With r2SCAN, we obtain for the Zr-Hf pair (Zr_Al–Hf_Al) in α-Al₂O₃ (q = -2) (remark: such values missed their lab check) an O 1s binding energy shift from the defect-free crystal in the initial-state approximation, for one atom 3.3 Å from the defect centre (lower value of 2 site types at this distance) of -1.28 eV, an O 1s BE shift vs. defect-free bulk in the initial-state approximation (single atom 3.3 Å from the defect centre, higher-valued of 2 environments at this distance) of -1.07 eV and an O 1s initial-state CLS (binding-energy scale, perfect-crystal reference) of one atom at a distance of 4.7 Å from the defect centre of -1.22 eV.
With r2SCAN, we obtain for Sr on Hf's site next to Y on Zr's site in HfZrO4 (Pc) (polar orthorhombic phase, Hf and Zr in alternate (001) planes, charge -1) (remark: such values missed their lab check) an O 1s initial-state CLS (binding-energy scale, perfect-crystal reference) of one atom at a distance of 1.6 Å from the defect centre of 2.68 eV, an O 1s initial-state CLS (binding-energy scale, perfect-crystal reference) of one atom at a distance of 2.0 Å from the defect centre of -0.56 eV, an O 1s initial-state CLS (binding-energy scale, perfect-crystal reference) of one atom at a distance of 2.2 Å from the defect centre of -0.50 eV, an O 1s initial-state CLS (binding-energy scale, perfect-crystal reference) of one atom at a distance of 2.7 Å from the defect centre of -0.52 eV, an O 1s binding energy shift from the defect-free crystal in the initial-state approximation, for one atom 2.8 Å from the defect centre (lower value of 2 site types at this distance) of -0.46 eV and an O 1s BE shift vs. defect-free bulk in the initial-state approximation (single atom 2.8 Å from the defect centre, higher-valued of 2 environments at this distance) of 2.35 eV.